Calculated properties

| Compound | Case | Method | Remark | Result |
|---|---|---|---|---|
| N<sub>2</sub>H<sub>4</sub>* → NH<sub>2</sub>NH* + H* on ethylbenzene-precovered Mo(110) (1.1 molecules/nm²) | 1.75 nm² cell, PhEt: ethylbenzene | harmonic transition-state theory on r2SCAN+rVV10//rev-vdW-DF2 | the same calculation in rev-vdW-DF2 missed its lab check on clean surfaces' barriers | log10 k<sub>f</sub>(200 °C) in s⁻¹ 9.1; log10 k<sub>f</sub>(300 °C) in s⁻¹ 9.7; log10 k<sub>f</sub>(400 °C) in s⁻¹ 10.2; common logarithm of the rate constant of the back reaction in s⁻¹ per site, at 300 °C and unit coverages -3.3 |
| cyclo[CCHCHCHCH](ads) → CHCHCHCHC(ads) on Rh(111) | - | harmonic transition-state theory on optB88-vdW//rev-vdW-DF2 | the same calculation in rev-vdW-DF2 missed its lab check on barriers | log10 k<sub>f</sub>(200 °C) in s⁻¹ 3.8; log10 k<sub>f</sub>(300 °C) in s⁻¹ 5.4; log10 k<sub>f</sub>(400 °C) in s⁻¹ 6.5; log10 k<sub>b</sub>(300 °C) in s⁻¹, backward reaction 1.0 |
| dissociation of adsorbed CH<sub>3</sub>NC(CH<sub>2</sub>)NCH<sub>2</sub> into adsorbed CH<sub>3</sub>NC(CH<sub>2</sub>)NCH and H on Ru(10-11) | - | harmonic transition-state theory on optB88-vdW//rev-vdW-DF2 | the same calculation in rev-vdW-DF2 missed its lab check on barriers | log10 k<sub>f</sub>(200 °C) in s⁻¹ 8.6; log10 k<sub>f</sub>(300 °C) in s⁻¹ 9.4; log10 k<sub>f</sub>(400 °C) in s⁻¹ 10.0; common logarithm of the rate constant of the back reaction in s⁻¹ per site, at 300 °C and unit coverages 6.7 |
| decomposition TiCl<sub>4</sub>* → TiCl<sub>3</sub>* + Cl* over Al-terminated γ-TiAl(110) | - | harmonic transition-state theory on RPBE//rev-vdW-DF2 | - | log10 k<sub>f</sub>(200 °C) in s⁻¹ 8.5; log10 k<sub>f</sub>(300 °C) in s⁻¹ 9.4; log10 k<sub>f</sub>(400 °C) in s⁻¹ 10.0; common logarithm of the reaction probability per molecule striking the surface from the gas at 300 °C 0.0 |
| the reaction SiCl3CH3* → CH3* + SiCl3* on Si-terminated HfSi(210) (axes b < c < a) | - | harmonic transition-state theory on RPBE//rev-vdW-DF2 | only an estimate, as no saddle converged; the reactant is unbound in this method, so this means little | log10 k<sub>f</sub>(200 °C) in s⁻¹ -3.8; log10 k<sub>f</sub>(300 °C) in s⁻¹ -1.2; log10 k<sub>f</sub>(400 °C) in s⁻¹ 0.7 |
| reaction IrCp(CO)2* → IrCp(CO)* + CO* on Ir(111) | - | harmonic transition-state theory on RPBE//rev-vdW-DF2 | - | log10 k<sub>f</sub>(200 °C) in s⁻¹ 13.0; log10 k<sub>f</sub>(300 °C) in s⁻¹ 13.1; log10 k<sub>f</sub>(400 °C) in s⁻¹ 13.1; common logarithm of the rate constant of the back reaction in s⁻¹ per site, at 300 °C and unit coverages 4.3; common logarithm of the reaction probability per molecule striking the surface from the gas at 300 °C 0.0 |
| Si* + MoO<sub>2</sub>Cl<sub>2</sub>* → SiCl* + MoO<sub>2</sub>Cl* on Si-terminated tetragonal MoSi<sub>2</sub>(112) | - | harmonic transition-state theory on rev-vdW-DF2 | this method missed its lab check on barriers; the surface itself rearranges | base-10 logarithm of the per-site forward rate constant in s⁻¹ at 200 °C and unit coverages 5.9; base-10 logarithm of the per-site forward rate constant in s⁻¹ at 300 °C and unit coverages 7.1; base-10 logarithm of the per-site forward rate constant in s⁻¹ at 400 °C and unit coverages 8.0; common logarithm of the rate constant of the back reaction in s⁻¹ per site, at 300 °C and unit coverages 2.7 |
| elementary step SiIN(CH<sub>3</sub>)<sub>2</sub>* + * → N(CH<sub>3</sub>)<sub>2</sub>* + SiI* on Si-terminated NbSi<sub>2</sub>(10-12) | - | harmonic transition-state theory on RPBE//rev-vdW-DF2 | - | log10 k<sub>f</sub>(200 °C) in s⁻¹ 10.3; log10 k<sub>f</sub>(300 °C) in s⁻¹ 10.9; log10 k<sub>f</sub>(400 °C) in s⁻¹ 11.3 |
| dissociation of adsorbed CH<sub>3</sub>CCH into adsorbed CH<sub>2</sub>CCH and H on W(110) | - | harmonic transition-state theory on optB88-vdW//rev-vdW-DF2 | the same calculation in rev-vdW-DF2 missed its lab check on barriers | log10 k<sub>f</sub>(200 °C) in s⁻¹ 6.1; log10 k<sub>f</sub>(300 °C) in s⁻¹ 7.3; log10 k<sub>f</sub>(400 °C) in s⁻¹ 8.1; common logarithm of the rate constant of the back reaction in s⁻¹ per site, at 300 °C and unit coverages 7.8; common logarithm of the reaction probability per molecule striking the surface from the gas at 300 °C 0.0 |
| the reaction cyclo[CH(SiH3)CHCHCHCH]* → cyclo[CH(SiH2)CHCHCHCH]* + H* on Co/Si-terminated CoSi(100) | - | harmonic transition-state theory on rev-vdW-DF2 | this method missed its lab check on barriers; the barrier may be too low, as DFT didn't follow the whole path; it probably has a faster way to split | log10 k<sub>f</sub>(200 °C) in s⁻¹ 12.1; log10 k<sub>f</sub>(300 °C) in s⁻¹ 12.4; log10 k<sub>f</sub>(400 °C) in s⁻¹ 12.5; common logarithm of the rate constant of the back reaction in s⁻¹ per site, at 300 °C and unit coverages 7.3; common logarithm of the reaction probability per molecule striking the surface from the gas at 300 °C 0.0 |
| the reaction CH3C(CH2)NH2* → CH2C(CH2)NH2* + H* on Mo/N-terminated β-Mo2N(001) | - | harmonic transition-state theory on optB88-vdW//rev-vdW-DF2 | the same calculation in rev-vdW-DF2 missed its lab check on barriers | log10 k<sub>f</sub>(200 °C) in s⁻¹ 8.5; log10 k<sub>f</sub>(300 °C) in s⁻¹ 9.2; log10 k<sub>f</sub>(400 °C) in s⁻¹ 9.8; common logarithm of the reaction probability per molecule striking the surface from the gas at 300 °C 0.0 |
| reaction SiC* → C* + Si* on Si-terminated Mo3Si(110) | - | harmonic transition-state theory on rev-vdW-DF2 | this method missed its lab check on barriers | log10 k<sub>f</sub>(200 °C) in s⁻¹ 3.8; log10 k<sub>f</sub>(300 °C) in s⁻¹ 5.4; log10 k<sub>f</sub>(400 °C) in s⁻¹ 6.5; common logarithm of the rate constant of the back reaction in s⁻¹ per site, at 300 °C and unit coverages 8.8 |
| TaF<sub>5</sub>* + AlH<sub>2</sub>* → TaF<sub>4</sub>* + AlH<sub>2</sub>F* step on the (110) surface of Al<sub>3</sub>Ta with Al termination | - | harmonic transition-state theory on RPBE//rev-vdW-DF2 | - | base-10 logarithm of the per-site forward rate constant in s⁻¹ at 200 °C and unit coverages 12.3; base-10 logarithm of the per-site forward rate constant in s⁻¹ at 300 °C and unit coverages 12.4; base-10 logarithm of the per-site forward rate constant in s⁻¹ at 400 °C and unit coverages 12.5; common logarithm of the rate constant of the back reaction in s⁻¹ per site, at 300 °C and unit coverages 4.4 |
| surface reaction H<sub>2</sub>O(ads) + Cl(ads) → HCl(ads) + OH(ads) on Al/Rh-terminated RhAl(110) | - | harmonic transition-state theory on rev-vdW-DF2 | this method missed its lab check on barriers | base-10 logarithm of the per-site forward rate constant in s⁻¹ at 200 °C and unit coverages 3.6; base-10 logarithm of the per-site forward rate constant in s⁻¹ at 300 °C and unit coverages 5.4; base-10 logarithm of the per-site forward rate constant in s⁻¹ at 400 °C and unit coverages 6.6; common logarithm of the rate constant of the back reaction in s⁻¹ per site, at 300 °C and unit coverages 11.3 |
| CH<sub>3</sub>CH<sub>2</sub>CH<sub>2</sub>(ads) → CH<sub>3</sub>CHCH<sub>2</sub>(ads) + H(ads) on Si-terminated C54-phase TiSi<sub>2</sub>(111) | - | harmonic transition-state theory on RPBE//rev-vdW-DF2 | - | log10 k<sub>f</sub>(200 °C) in s⁻¹ 0.4; log10 k<sub>f</sub>(300 °C) in s⁻¹ 2.6; log10 k<sub>f</sub>(400 °C) in s⁻¹ 4.2; common logarithm of the rate constant of the back reaction in s⁻¹ per site, at 300 °C and unit coverages 8.7 |
| reaction AlH3(N(CH3)3)* → AlH3* + N(CH3)3* on Al-terminated θ-CuAl2(001) precovered with 2.2 acac per nm² | 1.83 nm² cell, acac: acetylacetonate | harmonic transition-state theory on optB88-vdW//rev-vdW-DF2 | the same calculation in rev-vdW-DF2 missed its lab check on clean surfaces' barriers; the surface itself rearranges; the layer rearranges into a higher form than its reference, and a lower one may exist; the layer has a lower arrangement that the search missed; only an estimate, as no saddle converged; may be too fast, as any rise to the separated fragments isn't counted | log10 k<sub>f</sub>(200 °C) in s⁻¹ 3.2; log10 k<sub>f</sub>(300 °C) in s⁻¹ 5.1; log10 k<sub>f</sub>(400 °C) in s⁻¹ 6.4 |
| the reaction Al(C2H5)2(Cp)* → Al(C2H5)2* + (Cp)* on Al/Ni-terminated NiAl(110) | - | harmonic transition-state theory on rev-vdW-DF2 | this method missed its lab check on barriers; no saddle was found on the path | log10 k<sub>f</sub>(200 °C) in s⁻¹ 11.9; log10 k<sub>f</sub>(300 °C) in s⁻¹ 12.2; log10 k<sub>f</sub>(400 °C) in s⁻¹ 12.5; common logarithm of the rate constant of the back reaction in s⁻¹ per site, at 300 °C and unit coverages 8.5; common logarithm of the reaction probability per molecule striking the surface from the gas at 300 °C 0.0 |